Simulation summary

crystal	system	functional	remark	result
tetragonal (P42/nmc) HfO2 with Al on 3.12% of the cation sites and F on 1.56% of the anion sites	stress-free, one quasi-random Hf31AlO63F cell	r2SCAN+rVV10	the tetragonal cell is distorted, and is tetragonal only on average; the atoms moved further after the cell was relaxed, which leaves some stress	ρ 10.375 g/cc; effective phonon frequency of the polar modes 256 cm⁻¹
amorphous mixed oxide of indium, gallium and zinc in the atomic proportions 10:1:1	O atom (bonded to 4 In; 3.30 Å from the defect) at an O vacancy (charge +2; the missing O was bonded to 4 In; nearest metals In at 2.2 Å, In at 2.5 Å, In at 2.6 Å, In at 2.6 Å and In at 3.7 Å)	HSE06 on r2SCAN geometries	such values missed their lab check; a learned potential made the glass	electric quadrupole coupling constant C_Q of the O-17 nucleus -3.22 MHz
otherwise H-covered Si(001)-(2×1) with SB steps (rebonded)	reaction B(CH3)3(g) → B(CH3)2* + CH3* (dissociative adsorption) at two neighbouring rebonded atoms at a step's foot (bare Si and bare Si), 4.73 nm² cell	transition-state theory on HSE06-D3(BJ)//r2SCAN+rVV10	r2SCAN+rVV10 missed its lab check on barriers	log₁₀ of the rate of crossing the barrier from the gas, per free site, in s⁻¹, at p = 1 Torr and T = 400 °C 3.3; log₁₀ of the rate of crossing the barrier from the gas, per free site, in s⁻¹, at p = 1 Torr and T = 600 °C 2.6; log₁₀ of the rate of crossing the barrier from the gas, per free site, in s⁻¹, at p = 1 Torr and T = 800 °C 2.2; log₁₀ of the rate of crossing the barrier from the gas, per free site, in s⁻¹, at p = 1 Torr and T = 1000 °C 1.9; log k (base 10, s⁻¹) referenced to the adsorbed state, T = 400 °C 11.1; log k (base 10, s⁻¹) referenced to the adsorbed state, T = 600 °C 11.4
Al1 N1	cadmium atom occupying an aluminum lattice site, in its lowest form at each charge	DD-r2SCAN	not checked against measurements	lowest eigenvalue of the elastic dipole tensor in charge state +1, with the Fermi level at the VBM (positive for lattice expansion) 8.7 eV; intermediate principal value of the force dipole tensor (elastic dipole, positive for dilation of the crystal) in the +1 charge state, EF at the valence band top 15.0 eV; largest principal value of the elastic dipole tensor in charge state +1 with the Fermi level at the VBM (positive for lattice expansion) 18.2 eV